DFT results

compound	symmetry	case	theory	remark	result
ZnTe	F-43m	Ge on Te's site, with the pure elements as reservoirs	r²SCAN+rVV10 with HSE06 band edges + a polaron self-interaction correction	not checked against measurements	formation energy with Fermi level in mid gap 2.65 eV; most stable charge with Fermi level in mid gap -1 e
unimolecular decomposition of the isolated Si(NH2)2 cation to Si(NH2) + NH2⁺	-	-	ωB97M-V//ωB97X-D3(BJ)	not checked against measurements	dissociation energy at 0 K 7.16 eV
atomic N adsorbed on fluorinated monoclinic HfO2(001), with 7.6 bridging F per nm²	-	coverage of 0.95 nm⁻²	HSE06-D3//r²SCAN+rVV10	not checked against measurements; one of several forms of this termination; the surface is metastable, as it has a lower form; a bond of the surface opens	adsorption energy (negative if bound) -1.60 eV; adsorption energy (against half a free N2 molecule) 3.30 eV
gaseous Mo(cod)(CO)3	-	name: tricarbonyl(1,5-cyclooctadiene)molybdenum	binary-encounter-Bethe (BEB) theory on Hartree-Fock orbitals with an ωB97M-V threshold	not checked against measurements; Hartree-Fock's electronic state may differ from DFT's	total electron-impact ionization cross section at 8 eV 0.273 Å²; total electron-impact ionization cross section at 10 eV 1.48 Å²; total electron-impact ionization cross section at 12 eV 2.89 Å²; total electron-impact ionization cross section at 15 eV 5.28 Å²; total electron-impact ionization cross section at 20 eV 11.0 Å²; total electron-impact ionization cross section at 30 eV 20.8 Å²
hexagonal GaN	-	Ag replacing Ga (Ag_Ga), q = -2, defect density 1×10²⁰ cm⁻³, without phonon-carrier scattering	PBEsol (partly with r²SCAN force constants) + T-matrix and Boltzmann transport	the same calculation in r2SCAN missed its lab check on dopants that give free carriers; the defect's scattering is probably a little low	lattice thermal conductivity at 300 K (perpendicular to c) 88.9 W/(m K); lattice thermal conductivity at 300 K (along c) 86.7 W/(m K)
amorphous SiO2 with 4.1 OH per nm²	-	tricarbonyl(trimethylenemethane)ruthenium adsorbed on a full inhibitor layer of butyl(dimethylamino)dimethylsilane (bound by SiMe2(nBu)(NMe2) + H* → SiC6H15* + C2H7N; 2.1 per nm²), less one molecule per cell,, 1.45 nm² cell	ωB97M-V//r²SCAN+rVV10	not checked against measurements; one patch of a glass that a learned potential made; the slab has a lower form	molecular adsorption energy (negative if bound) -0.74 eV
amorphous mixed oxide of indium, gallium and zinc in the atomic proportions 5:1:6	-	O atom (bonded to 3 In and 1 Ga at 1.82 to 2.52 Å), pristine, quenched model 1	LAK on r²SCAN geometries	such values missed their lab check; a learned potential made the glass	quadrupole coupling C_Q of ¹⁷O -3.95 MHz
low-density a-InGaZnO4 (ρ = 4.75 g/cm³)	-	O atom (bonded to 1 In, 1 Ga and 1 Zn; 3.27 Å from the defect) at an O vacancy (charge +2; the missing O was bonded to 1 In and 2 Ga; nearest metals In at 2.0 Å, Ga at 2.7 Å, Ga at 3.0 Å, Ga at 3.2 Å and Ga at 3.7 Å)	HSE06 on r²SCAN geometries	such values missed their lab check; a learned potential made the glass; includes a lasting rearrangement of the glass	quadrupole coupling C_Q of ¹⁷O 5.46 MHz
LiNbO3	#161	LiNbO3 structure, (10-10) biaxial tension, equal in-plane strains, zero out-of-plane normal stress	r2SCAN	-	lowest phonon frequency (over a small supercell's wavevectors without the translations, negative if imaginary, at 6% biaxial strain) 2.43 THz
LuNiAl	P-62m	r2SCAN structure	PBEsol + Boltzmann transport with a constant mean free path	the same calculation in r2SCAN missed its lab check; so anisotropic that a polycrystal's value can lie far from the mean	apparent carrier density from the size of the mean Hall coefficient at 295 K 4.87 ×10²² cm⁻³; Hall mobility at 295 K per nm of mean free path 1.05 cm²/(V s)
reaction MoCp2Cl2* + Al(CH3)3* → MoCp2Cl* + Al(CH3)3Cl* on Mo(110)	-	-	rev-vdW-DF2	this method missed its lab check; the barrier may be far too high, as the path may not begin at the reactant's lowest pose; DFT didn't follow the whole path	activation barrier from the separately adsorbed reactants 1.04 eV
5-layer stack of BN in Ab Ca Bc Cb Bc stacking	-	site order: bottom to top, uppercase = anion	HSE06-D3(BJ) on r²SCAN+rVV10 geometries	not checked against measurements	electrostatic potential step (vacuum above minus below) -232.1 mV; out-of-plane 2D polarization (positive upward) -2.055 pC/m
an isolated pair of neutral Ar and Ca atoms	-	lowest electronic state found, relative to the separate atoms	scalar-relativistic r²SCAN	not checked against measurements	interaction energy (3 Å apart) 0.235 eV; interaction energy (3.25 Å apart) 0.158 eV; interaction energy (3.5 Å apart) 0.104 eV; interaction energy (3.75 Å apart) 0.064 eV; interaction energy (4 Å apart) 0.036 eV
F at the Σ5 (310)[001] symmetric tilt boundary in body-centred cubic W	-	1.26 solute atoms/nm²	PBEsol	the same calculation in r2SCAN missed its lab check	segregation energy from its most stable site in bulk W (negative if bound) (most stable site) -2.78 eV
bare Pt(111) slab	-	reaction MoCl5 → MoCl4* + Cl* at a full inhibitor layer of (dimethylamino)trimethylsilane (bound by SiMe3(NMe2) → SiC5H14N* + ½ H2; 1.8 per nm²), 1.67 nm² supercell, gas pressure 10 Pa	transition-state theory on r²SCAN+rVV10	not checked against measurements; an unconfirmed saddle; the inhibitors move aside, over an unknown barrier; with estimated vibrations	Arrhenius activation energy of the reaction from the adsorbed state (400 °C) 0.39 eV; log10 of the prefactor of the reaction from the adsorbed state in s⁻¹ (400 °C) 13.2; log10 of the rate constant of the reaction from the adsorbed state in s⁻¹ (400 °C) 10.2; log10 of the reverse rate constant in s⁻¹ (400 °C) 9.9; log10 of the forward rate per site in s⁻¹, ignoring the reverse reaction (400 °C) 4.1
the gas-phase dissociative ionization e⁻ + BBrI2 → BI2⁺ + Br + 2 e⁻	-	-	CCSD(T)//ωB97X-D3(BJ)	not checked against measurements	thermochemical threshold energy at 0 K 10.88 eV
wurtzite CoO(0001) with 5.7 bridging OH per nm² (a model of cobalt's native oxide)	-	reaction O-H* + Hf(NEtMe)4 → O-Hf(NEtMe)3* + HNEtMe (Hf(NEtMe)4 = tetrakis(ethylmethylamido)hafnium), 1.40 nm² cell, gas at 10 Pa	transition-state theory on r²SCAN+rVV10	this method missed its lab check on sticking probabilities; includes a rearrangement of the surface	log10 of the net rate per site in s⁻¹, ignoring competing reactions (150 °C) 4.1; log10 of the net rate per site in s⁻¹, ignoring competing reactions (250 °C) 4.1; log10 of the net rate per site in s⁻¹, ignoring competing reactions (350 °C) 4.0; log10 of the net rate per site in s⁻¹, ignoring competing reactions (450 °C) 4.0
CrB-type YSi	Cmcm	axes c < a < b	r²SCAN + Boltzmann transport with electron-phonon scattering	this method missed its lab check	phonon-limited resistivity at 295 K (along a) 71.5 μΩ cm; phonon-limited resistivity at 295 K (along b) 37.1 μΩ cm; phonon-limited resistivity at 295 K (along c) 11.7 μΩ cm; phonon-limited resistivity at 295 K (from the conductivity's mean over directions) 23.8 μΩ cm; electron mean free path at 295 K, as ρλ over the phonon-limited resistivity 8.06 nm
(0001) surface of β-Si3N4 with NH2 and NH coverages of 6.0 and 6.0 nm⁻²	-	F atom (bonded to Si; F-Si 1.59 Å; one of 2 alike) of intact adsorbed SiF4, surface coverage 0.67 nm⁻²	PBEsol ΔSCF on r²SCAN+rVV10 geometries	not checked against measurements	core-level F 1s binding-energy shift (relative to F bonded to Si in gaseous SiF4) -4.12 eV
H–Si(100)(2×1) with one Si–H bond per dimer atom	-	band of the C-C stretch of CH bonded to two C and Hf (2 modes per cell) at the reacting site after the step Si-H* + HfCp(NMe2)3 → Si-Hf(C5H5)(NMe2)2* + HNMe2, lateral cell size 1.2 nm²	rev-vdW-DF2	not checked against measurements; the product may have lower forms	infrared intensity (per cell, field normal to the surface) 0.3 km/mol
aluminum-doped HfO2 in the polar Pca2_1 phase, Al on 6.25% of cation sites with compensating V_O on 1.56% of O sites	-	zero stress, single Hf30Al2O63 SQS cell, homogeneous polarization switching with polar and spacer layers interchanged	r²SCAN+rVV10	another path to the same state is lower	volume per cation site (at the transition state) 34.65 Å³; computed band gap (at the transition state) 4.13 eV
a bilayer of WSSe (Se-W-S from the bottom) on MoSe2 in AbA BaB stacking	-	sites lettered from the bottom, anions in capitals, strained to a common lattice	rev-vdW-DF2	not checked against measurements; sensitive to the choice of valence shells	interlayer spacing between the facing atomic planes 3.183 Å
Au	#225	substitutional V solute on the Au site at a coherent (111) twin boundary	r2SCAN	this method missed its lab check; an electronic state is unsure	change in the fault energy per 1% of sites (estimated for a dilute random solution) 1.5 mJ/m²
SrO/BaO superlattice (rock salt, (001) orientation)	-	alternating layers 1 and 1 cation planes thick, mechanically free	PBEsol	not checked against measurements	energy relative to 0.5 rock-salt SrO + 0.5 rock-salt BaO 90.6 meV per formula unit
one Hf atom on a perfect, vacancy-free 1H-MoTe2 ML sheet (freestanding)	-	-	r²SCAN+rVV10	not checked against measurements; the top is a crossing of two electronic states; assumes that the spin changes freely	barrier to pass through the sheet from its deepest site 4.13 eV
Ru(0001), with a quarter layer of O in hcp hollows (2×2)	-	surface Ru atom (bonded to 9 Ru, and to C of the adsorbate; 1.2 Å below the adsorbate-free surface's top heavy atom) beside the adsorbed product of the step Pt(MeCp)Me3 → Pt(MeCp)Me2* + Me*, coverage 0.99 per nm²	r²SCAN+rVV10	the product may have lower forms	shortest bond length Ru-Ru 2.59 Å; longest bond length Ru-Ru 2.71 Å; bond length Ru-C (to the adsorbate) 2.13 Å
OsSi	Pm-3m	-	TASK	not checked against measurements	ballistic conductance per area (across the (001) plane) 0.385 ×10¹⁵ S/m²; ballistic conductance per area (across the (110) plane) 0.411 ×10¹⁵ S/m²; ballistic conductance per area (across the (111) plane) 0.424 ×10¹⁵ S/m²; ballistic conductance per area (mean over all planes) 0.409 ×10¹⁵ S/m²
missing O atom near the interface of amorphous HfO2 with amorphous In2O3	-	0.5 Å into the amorphous In2O3 from interface 2, total charge +1, reaction: H in the O vacancy → the vacancy + H on a nearby anion	HISS + transition-state theory with a kT/h prefactor	one path at one site in one model; an end point may not be fully relaxed; may include a change elsewhere in the stack; not checked against measurements	log10 of the zero-point-corrected forward rate per second (at 125 °C) -1.3; log10 of the zero-point-corrected forward rate per second (at 400 °C) 4.7
amorphous ternary oxide containing indium and zinc in a mole ratio of 1 to 3	-	O atom (bonded to 1 In and 3 Zn; 3.89 Å from the defect) at an O vacancy holding one H (charge +1; as H on metal; the missing O was bonded to 1 In and 3 Zn; nearest metals Zn at 1.7 Å, In at 2.1 Å, Zn at 2.2 Å, Zn at 2.5 Å and Zn at 3.1 Å)	HSE06 on r²SCAN geometries	such values missed their lab check; a learned potential made the glass	quadrupole coupling C_Q of ¹⁷O 2.66 MHz
amorphous indium gallium oxide (In:Ga = 1:1 in atomic ratio) with interstitial oxygen	-	site hosting a peroxo group at defect charge 0, one O neighboring Ga at 1.90 Å and In at 2.18 and 2.53 Å, its partner In at 2.13 and 2.43 Å, Fermi level at the bottom of the conduction band, with respect to 1/2 O2	HISS	a learned potential made the glass; not checked against measurements, and a related check on crystals missed; one site in one model	formation energy (charge 0) 0.98 eV; formation energy (charge -2) -1.64 eV
adsorbed layer of I atoms on Si-terminated C54-TiSi2(111)	-	simulation cell of 1.36 nm² in the surface plane	optB88-vdW//rev-vdW-DF2	not checked against measurements	mean formation energy per adsorbate (0.7 per nm², against I2(g)) -1.34 eV; mean formation energy per adsorbate (2.2 per nm², against I2(g)) -1.35 eV; mean formation energy per adsorbate (3.7 per nm², against I2(g)) -1.35 eV; mean formation energy per adsorbate (4.4 per nm², against I2(g)) -1.35 eV; mean formation energy per adsorbate (5.1 per nm², against I2(g)) -1.28 eV; mean formation energy per adsorbate (5.9 per nm², against I2(g)) -1.24 eV
gaseous Ta(NtBu)(OH)2	-	name: (tert-butylimido)dihydroxotantalum	B2GP-PLYP-D3(BJ)//ωB97X-D3(BJ)	not checked against measurements	vertical ionization energy 7.33 eV; adiabatic ionization energy 6.78 eV; vertical electron affinity 0.79 eV; adiabatic electron affinity 0.89 eV; anion vertical detachment energy 0.95 eV